Calculated properties

* Na2NiAlF7 weberite: DFT (PBEsol) max. atomic spin moment ms 1.649 μ_B [lab value: Na2NiAlF7 (phase not stated): ordered moment = 1.1 μB (for Ni, 4.2 K, neutron diffraction)]
* 3R-molybdenum diselenide: GFN1-xTB (tight binding) (remark: doubtful: it relaxed to a cell whose proportions differ from the given one's by over 8%) volume per atom 20.2 Å³/atom
* zinc-blende AlP (F-43m), neutral Al interstitial, 32-atom cell: SCAN (remark: doubtful: the moment doesn't fit the electron count, so bands are partly filled on this k-mesh) net spin magnetisation per cell 0.778 μ_B, max. atomic spin moment ms 0.015 μ_B
* ordered BeTe0.5Se0.5 (No. 115): DFT (r2SCAN) static dielectric constant ε0 8.0
* Hf2TiNiSi4 (No. 6): MS2 (remark: doubtful: it includes the strain energy of another functional's geometry) E_f -0.44 eV/atom
* Hf2TiN3 (No. 164): LAK DOS near EF (about ±0.4 eV) 0.330 states/eV per atom
* Y2GeI2 (No. 166): DFT (LDA) (remark: doubtful: the gap is so narrow that the bands may be crossed or inverted) theoretical electronic band gap 0.03 eV
* boron nitride (No. 187), O incorporated on the N sublattice (O_{N}) (site 1 of 2), 1 of 24 replaced: r2SCAN+rVV10 ΔE_sub 1.63 eV
* ordered W0.5Mo0.5Te2 (No. 187), neutral Te-on-Mo antisite (Te_{Mo}), 24-atom cell, chemical potentials of the pure elements: DFT (r2SCAN) (remark: doubtful: it includes the strain energy of another functional's geometry) formation energy 3.45 eV
* rock-salt PbSe (Fm-3m), (110) surface, 10.7 Å film: DFT (LDA) vacuum work function 4.64 eV
* MgCuO3 (R-3): PBE+D3 max. atomic spin moment ms 0.396 μ_B
* MgZn4SSe4 (R3m), B substituting for Zn (site 2 of 4), 1 in 12: DFT (PBEsol) ΔE_sub 3.52 eV
* Sc4Co7Ge6 (No. 229), neutral Ge monovacancy (V_{Ge}), 34-atom cell, chemical potentials of the pure elements: DFT (LDA) formation energy 3.60 eV
* Ta4Cu3PtAl8 (No. 71): DFT (PBE) (remark: doubtful: the cell and its end members may not have kept one structure) mixing enthalpy with respect to I4/mmm TaCuAl2 and I4/mmm TaPtAl2 8.864 meV atom⁻¹
* NbS2 (P42/mnm), (001) surface, 9.9 Å film: DFT (PBEsol) surface energy per unit area 0.94 J/m²
* ordered W0.5Mo0.5N (No. 156), (11-20)-oriented surface, film thickness 4.4 Å: DFT (PBE) DOS near EF (about ±0.2 eV) 0.418 states/eV per atom